First-principles data

(0001)-oriented trigonal Nb2Ta6Ti surface (P-3m1), film 17.0 angstroms in thickness by DFT-r2SCAN => average nearest-neighbor distance ⟨d_NN⟩ 2.759 angstrom, extent of the slab's atomic coordinates along the surface normal 15.56 angstrom, shortest interatomic distance 2.599 angstrom
(100)-oriented tetragonal Ga3NiBa surface (I4mm), film 11.0 angstroms in thickness by DFT-r2SCAN => average nearest-neighbor distance ⟨d_NN⟩ 2.623 angstrom, extent of the slab's atomic coordinates along the surface normal 9.395 angstrom, shortest interatomic distance 2.387 angstrom
(100)-oriented monoclinic ordered In0.6Ga0.4Te surface (C2/m), film 10.9 angstroms in thickness by DFT-r2SCAN => average nearest-neighbor distance ⟨d_NN⟩ 2.909 angstrom, extent of the slab's atomic coordinates along the surface normal 10.77 angstrom, shortest interatomic distance 2.733 angstrom
monoclinic Sn3Zr2Se10 (C2/m), two-dimensional crystal, 1L nanosheet by HSE06+D3 => average nearest-neighbor distance ⟨d_NN⟩ 2.669 angstrom, geometric thickness (center to center of the outermost atoms) 3.330 angstrom, lattice parameter a 3.794 angstrom, b-axis length 33.06 angstrom
(10-10)-oriented C14 ErMg2 surface, film 5.3 angstroms in thickness by DFT-PBEsol => average nearest-neighbor distance ⟨d_NN⟩ 3.114 angstrom, extent of the slab's atomic coordinates along the surface normal 3.794 angstrom, shortest interatomic distance 2.929 angstrom
hexagonal ordered In0.5Ga0.5Se0.5Te0.5 (P63mc), two-dimensional crystal, thickness of 2 layers by HSE06+D3 => average nearest-neighbor distance ⟨d_NN⟩ 2.638 angstrom, geometric thickness (center to center of the outermost atoms) 13.76 angstrom, mean spacing of neighbouring layers 8.626 angstrom
(0001)-oriented hexagonal Ta3Te4 surface (P63/m), film 8.9 angstroms in thickness by DFT-r2SCAN => average nearest-neighbor distance ⟨d_NN⟩ 2.728 angstrom, extent of the slab's atomic coordinates along the surface normal 8.092 angstrom, shortest interatomic distance 2.645 angstrom
(11-20)-oriented rhombohedral NiPd2Co2 surface (R3m), film 5.2 angstroms in thickness by DFT-PBEsol => average nearest-neighbor distance ⟨d_NN⟩ 2.396 angstrom, extent of the slab's atomic coordinates along the surface normal 4.158 angstrom, shortest interatomic distance 2.277 angstrom
(100)-oriented monoclinic CoRu5Nb4 surface (C2/m), film 13.3 angstroms in thickness by DFT-r2SCAN => average nearest-neighbor distance ⟨d_NN⟩ 2.557 angstrom, extent of the slab's atomic coordinates along the surface normal 11.89 angstrom, shortest interatomic distance 2.489 angstrom
(110)-oriented tetragonal Al2PdMn surface (P4/mmm), film 8.0 angstroms in thickness by DFT-PBEsol => average nearest-neighbor distance ⟨d_NN⟩ 2.569 angstrom, extent of the slab's atomic coordinates along the surface normal 6.201 angstrom, shortest interatomic distance 2.496 angstrom
Zr2Pd3NiAl2 (P3m1), (11-20) surface, 10.5 Å film by DFT-r2SCAN => average nearest-neighbor distance ⟨d_NN⟩ 2.550 angstrom, extent of the slab's atomic coordinates along the surface normal 8.499 angstrom, shortest interatomic distance 2.396 angstrom
(100)-oriented tetragonal TiAg2MgSe4 surface (I-4), film 11.8 angstroms in thickness by DFT-PBEsol => average nearest-neighbor distance ⟨d_NN⟩ 2.459 angstrom, extent of the slab's atomic coordinates along the surface normal 11.23 angstrom, shortest interatomic distance 2.349 angstrom
TiPd, (010) film, about 11 Å thick (on the ordered crystal's own axes), with Au for the outermost Pd by DFT-PBEsol => average nearest-neighbor distance ⟨d_NN⟩ 2.681 angstrom, geometric thickness (center to center of the outermost atoms) 9.201 angstrom, minimum distance d_min from a substitution site to any atom in the rest of the slab 2.708 angstrom
LiFePb2O6, (010) film, about 8 Å thick (on the ordered crystal's own axes), with Zr for the outermost Pb by DFT-PBEsol => average nearest-neighbor distance ⟨d_NN⟩ 1.887 angstrom, geometric thickness (center to center of the outermost atoms) 6.563 angstrom, minimum distance d_min from a substitution site to any atom in the rest of the slab 1.945 angstrom
(001)-oriented NaCl-type InAs surface, film 11.3 angstroms in thickness by DFT-r2SCAN => average nearest-neighbor distance ⟨d_NN⟩ 2.784 angstrom, extent of the slab's atomic coordinates along the surface normal 8.628 angstrom, shortest interatomic distance 2.783 angstrom
(010)-oriented monoclinic GaCu2Ca2 surface (C2/c), film 5.6 angstroms in thickness by DFT-r2SCAN => average nearest-neighbor distance ⟨d_NN⟩ 2.604 angstrom, extent of the slab's atomic coordinates along the surface normal 4.647 angstrom, shortest interatomic distance 2.362 angstrom